First-principles data

According to r2SCAN+rVV10, BaSrLaRuO6 (space group F-43m) (remark: not the ground state) has a volume of 15 Å³ per atom.
According to r2SCAN+rVV10, Ba2Hf13O22 (space group Cmce) has a formation energy of -3.2 eV per atom.
According to DFT (PBEsol), Rb2MnCl6 (space group Fm-3m) (AFM ↑↑↓↓) has a mean distance to the nearest neighbour of 2.528 Å.
At the DFT (PBEsol) level, orthorhombic BeSiN2 (space group Pna21) shows an energy relative to the Pca21 structure of -111.3 meV/atom.
According to DFT (PBEsol), Fe4Pt4Ni (space group I4/mmm) (at 16 GPa) has a lattice constant a of 7.904 Å, a lattice constant c of 3.559 Å, a density of 15.87 g/cm³, a mean distance to the nearest neighbour of 2.547 Å, a shortest distance from Fe to its first shell of neighbours of 2.523 Å and a longest distance from Fe to its first shell of neighbours of 2.688 Å.
At the DFT (r2SCAN) level, CdZn4S2Se3 (space group R3m) (-2.4% (0001) biaxial strain) shows a mean electron effective mass of 0.15 electron masses.
At the DFT (r2SCAN) level, cubic ScPb2TaO6 (space group Fm-3m) (at 6 GPa) shows a calculated band gap of 3.1 eV.
According to WC, Ni4Cd3Al (space group I4/mmm) (lattice fixed to that of Pd4Cd3Al) has a density of states within about 0.2 eV of the Fermi level of 0.618 states/eV per atom.
According to WC, Cu2Nb2SeS5 (space group Cm) has a calculated band gap of 0.0 eV.
According to GFN1-xTB (tight binding), Ir8Cu (space group I4/mmm) has a shear modulus (Hill average) of 64.27 GPa, a Young's modulus (Hill average) of 171.1 GPa, an elastic constant C11 of 275.1 GPa, an elastic constant C12 of 119.5 GPa, an elastic constant C13 of 114.1 GPa and an elastic constant C33 of 274.0 GPa.
According to r2SCAN+D3(BJ), C8H12 (space group C2/c) has a lowest optical phonon at the zone centre (negative if imaginary) of 52.36 cm⁻¹.
At the DFT (r2SCAN) level, AgZnGaS3 (space group Cm) ((001) biaxial strain, ε_∥ = +2%, ε_⊥ = 0) shows a calculated band gap of 1.1 eV.
According to DFT (r2SCAN), InNi5 (space group P-62m) has a calculated band gap of 0.0 eV.
According to MACE-MPA-0 (machine-learned potential), Nb2Cu3Ni (space group P63/mmc) has a volume of 14 Å³ per atom.
According to PET-MAD-S 1.6 (machine-learned potential), Pb3CdTe4 (space group R-3m) has a volume of 33 Å³ per atom.
At the DFT-LDA level, InNbS3 (space group P21/m) shows a density of states within about 0.2 eV of the Fermi level of 0.216 states/eV per atom.